crystal; space group; functional; result
Ti3Ni2Pt2Bi4; C2; HSE06; "average bond length from Pt to its 7 closest atoms 2.685 Å; average bond length from Ni to its 7 closest atoms 2.591 Å"
monoclinic As₄PdPt₃Zr₃; Cm, No. 8; HSE06; "average bond length from Pt to its 7 closest atoms 2.626 Å; average bond length from Pd to its 7 closest atoms 2.632 Å"